{"formula": "Y2PtP2S", "sg": "Pm", "xc": "r2SCAN+rVV10", "density [g/cm³]": 6.67, "energy above competing phases [meV/atom]": 105, "cohesive energy [eV/atom]": 5.79, "states at Fermi level [per eV per atom]": 0.18}
{"formula": "KMoO2", "sg": "P-1", "xc": "DFT-r2SCAN", "shear modulus [GPa]": 59, "Young's modulus [GPa]": 151}